DFT results

EtNH2 adsorbed on bare Rh(111), coverage 1.01 per nm², intact by r²SCAN+rVV10 -> deformation energy of the surface 0.07 eV, deformation energy of the adsorbate 0.05 eV, interaction energy of the deformed adsorbate and surface -1.70 eV, nonlocal dispersion term of the adsorption energy -0.38 eV
gaseous mmp, name: 1-methoxy-2-methyl-2-propoxyl radical by ωB97X-D3(BJ) -> zero-point energy 4.260 eV
the gas-phase reaction SiCl2 → SiCl + Cl by CCSD(T)//PBE0-D3(BJ) -> reaction enthalpy at 298 K 425.9 kJ/mol
TiN(111), with a full layer of O in the places of the next N, and H on one O in three, C atom (in C4H12N, which has no bond to the surface; bonded to 3 H and C) of reacted BuNH2 (turned into C4H12N (with H from the slab, with no bond to the surface)), coverage 1.08 per nm² by r²SCAN ΔSCF on r²SCAN+rVV10 geometries (remark: not checked against measurements; an idealized termination; other products may be lower) -> initial-state part of the C 1s shift (relative to C bonded to 3 H and C in gaseous BuNH2, after adding the adsorbate-free surface's work function) 0.73 eV
two-atom system of uncharged Mn and Hg in free space, lowest electronic state found by scalar-relativistic r²SCAN -> energy of the next electron configuration found above the lowest (1.8 Å apart) 0.15 eV, energy of the next electron configuration found above the lowest (2 Å apart) 0.03 eV, energy of the next electron configuration found above the lowest (2.2 Å apart) 0.15 eV, energy of the next electron configuration found above the lowest (2.4 Å apart) 0.35 eV, energy of the next electron configuration found above the lowest (2.6 Å apart) 0.57 eV, energy of the next electron configuration found above the lowest (2.8 Å apart) 0.78 eV
an isolated pair of neutral C and In atoms, lowest electronic state found, relative to the separate atoms by scalar-relativistic ωB97M-V (remark: not checked against measurements) -> interaction energy (1 Å apart) 48.25 eV, interaction energy (1.1 Å apart) 30.86 eV, interaction energy (1.2 Å apart) 19.55 eV, interaction energy (1.3 Å apart) 12.04 eV, interaction energy (1.4 Å apart) 7.023 eV, interaction energy (1.5 Å apart) 3.699 eV
α-cristobalite SiO2(101) surface with 4.9 single silanol groups per nm², band of the antisymmetric Hf-O stretch of O bonded to two Hf (mixed with the motion of the slab's own bonds; one mode per cell) at the reacting site after the step Hf-O-H* + HfCl4 → Hf-O-HfCl3* + HCl (earlier: HfCl4 binds at O-H and loses Cl as HCl, then H2O replaces the grafted group's Cl with OH, releasing HCl (three times)), 1.6 nm² cell by rev-vdW-DF2 (remark: the product may have lower forms) -> mean length of the stretching bonds 1.963 Å
a free-standing (011) film of 8 cation layers cut from polar orthorhombic (Pca21) ZrO2, polar axis c, bare, faces named by its polarization as cut by PBEsol on r²SCAN+rVV10 geometries (remark: not checked against measurements) -> energy of the crystal that it was cut from relative to the bulk monoclinic (P21/c) phase 52.3 meV per cation
gas-phase reaction BiH2(iBu) → BiH + isobutane by CCSD(T)//PBE0-D3(BJ) (remark: not checked against measurements; spin-orbit coupling is treated only roughly) -> reaction enthalpy at 298 K -22.9 kJ/mol
acid attack by H3O⁺ on the phosphosilicate glass (PSG) model cluster Si(OH)3-OPO(OH)2 in water with hydrolysis of the Si–O bond, 3 further explicit waters, etchant at 1 mol/L, associative path by DLPNO-CCSD(T)/CBS//B3LYP-D4 plus ωB97M-V/SMD solvation (remark: this method missed its lab check; probably too high, as the hydronium must stay beside the bond) -> Gibbs energy of the reactant complex relative to the separated reactants (25 °C) 13.8 kJ/mol, Gibbs energy of the first intermediate relative to the separated reactants (adduct, 25 °C) 45.1 kJ/mol, Gibbs energy of the second intermediate relative to the separated reactants (adduct, 25 °C) 65.2 kJ/mol, Gibbs energy of the product complex relative to the separated reactants (25 °C) 18.3 kJ/mol
InGaZnO4 in P2/m, monoclinic, N–N defect pair (N(O)–N(O)), Ga and Zn ordered in rows, charge +3, C1 symmetry, local vibrational mode: the only one found about its light atoms, mainly a stretch of N-N by r²SCAN (remark: further local modes may be missing) -> share of the mode's kinetic energy (on one of the defect's two N) 0.51, share of the mode's kinetic energy (on the other of the defect's two N) 0.49
a-In-Zn-O (cation ratio In:Zn = 1:5), O atom (bonded to 1 In and 3 Zn; 3.28 Å from the defect) at an O vacancy (charge 0; the missing O was bonded to 3 In; nearest metals In at 1.8 Å, In at 1.9 Å, In at 2.3 Å, Zn at 3.1 Å and Zn at 3.2 Å) by r²SCAN (remark: not checked against measurements; a learned potential made the glass; with the core hole its sign may differ) -> initial-state O 1s binding-energy shift (relative to its element's mean in the defect-free film) 0.23 eV, initial-state O 1s binding-energy shift (relative to the same atom without the defect) 0.02 eV